DFT results

| formula | system | method | remark | result |
|---|---|---|---|---|
| H diffusion along the coincidence interface of Rh(111) with bcc Ta(110) | matched at 6:5 surface cells, rotated by 19.5°, Ta strained by -0.4% and -2.4% | r²SCAN | this method missed its lab check; an idealized interface; the defect probably lies lower away from the interface | interstitial H migration energy along [1̄01] 0.45 eV; interstitial H migration energy along [12̄1] 0.45 eV |
| H diffusion along the coincidence interface of Cu(111) with O-terminated α-quartz SiO2(0001) | matched at 4:1 surface cells, rotated by 0°, SiO2 strained by 2.8% and 2.8% | RPBE | the same calculation in r2SCAN missed its lab check; an idealized interface | interstitial H migration energy along [1̄01] 1.13 eV; interstitial H migration energy along [12̄1] 1.15 eV |
| H diffusion along the Σ3 (112)[1-10] symmetric tilt grain boundary in fcc Cu | - | PBEsol | the same calculation in r2SCAN missed its lab check | interstitial H migration energy along [11̄0] 0.18 eV; interstitial H migration energy along [111̄] 0.49 eV |